Calculations on an isolated 3.03 nm thick (10-10) slab of WC (tungsten carbide) (space group #187) (asymmetric slab of 24 atomic layers, C-terminated top surface) with RPBE on rescaled r2SCAN geometries (remark: functionals differ widely on its moments) yield a largest atomic magnetic moment of 0.07 μB, a lowest atomic magnetic moment (negative if opposed to the largest) of 0.00 μB and a net sum of the atomic magnetic moments (per 24-atom cell) of 0.08 μB. Calculations on an unsupported nanowire of diameter 0.73 nm with its axis along [100], made of Ni (space group #225) (14 atoms per period) with RPBE on rescaled PBEsol geometries (remark: a lower magnetic state may have been missed) yield a largest atomic magnetic moment of 0.82 μB, a lowest atomic magnetic moment (negative if opposed to the largest) of 0.68 μB and a net sum of the atomic magnetic moments (per 14-atom cell) of 10.52 μB. Calculations on cleavage along a (0001) plane decorated with F interstitials in Co (space group #194) (1 F per 4 primitive in-plane unit cells (planar density 4.78 × 10¹⁴ cm⁻²), electrically neutral cell, fracture plane between layers initially 1.98 Å apart) with PBEsol yield a largest atomic magnetic moment (at a rigid opening of 2.2 Å) of 1.81 μB and a largest atomic magnetic moment (rigidly separated, far apart) of 1.81 μB. With PBEsol on rescaled r2SCAN geometries, we obtain for a free-standing 1.27 nm thick (10-10) film of Ti (space group P63/mmc) (10 atomic layers, both faces Ti-terminated and cut 0.85 Å above the next layer) (remark: functionals differ widely on its moments) a largest atomic magnetic moment of 0.27 μB, a lowest atomic magnetic moment (negative if opposed to the largest) of -0.02 μB and a net sum of the atomic magnetic moments (per 10-atom cell) of 0.92 μB. With r2SCAN, we obtain for (10-10) cleavage with C replacing N atoms at the fracture plane in AlN (aluminum nitride) (space group #186) (hexagonal wurtzite, carbon sheet concentration 1.62 atoms per nm² or 1 for every 4 primitive 2D cells, uncharged cell, split between atomic planes spaced 1.79 Å, each surface exposing both Al and N) a largest atomic magnetic moment (at a rigid opening of 0.25 Å) of 0.35 μB, a largest atomic magnetic moment (at a rigid opening of 0.45 Å) of 0.35 μB, a largest atomic magnetic moment (at a rigid opening of 0.65 Å) of 0.34 μB, a largest atomic magnetic moment (at a rigid opening of 0.9 Å) of 0.34 μB, a largest atomic magnetic moment (at a rigid opening of 1.4 Å) of 0.36 μB and a largest atomic magnetic moment (at a rigid opening of 2.2 Å) of 0.39 μB. With RPBE on rescaled r2SCAN geometries, we obtain for an unsupported nanowire of diameter 2 nm with its axis along [110], made of MoSi2 (molybdenum silicide) (space group #139) (modeled as a periodic Mo36Si70 cell of 106 atoms) (remark: functionals differ widely on its moments; its moments gain little, and may vanish with more k-points) a largest atomic magnetic moment of 0.15 μB, a lowest atomic magnetic moment (negative if opposed to the largest) of -0.01 μB and a net sum of the atomic magnetic moments (per 106-atom cell) of 0.54 μB. Calculations on an unsupported nanowire of diameter 0.64 nm with its axis along [100], made of Ni2Si (nickel silicide) (space group #62) (modeled as a periodic Ni10Si5 cell of 15 atoms) with PBEsol on rescaled r2SCAN geometries (remark: partly reconstructed from the ideal cut; functionals differ widely on its moments) yield a largest atomic magnetic moment of 0.00 μB. Calculations on an isolated 1.1 nm thick (100) slab of CoSi (cobalt silicide) (space group #198) (thickness 20 atomic layers, each face terminated by Co and Si and cut 0.87 Å above the subsurface Co/Si layer, ordered Cl adatoms on the top face only, areal density 5.2 nm⁻²) with PBEsol on rescaled r2SCAN geometries (remark: functionals differ widely on its moments) yield a largest atomic magnetic moment of 0.00 μB.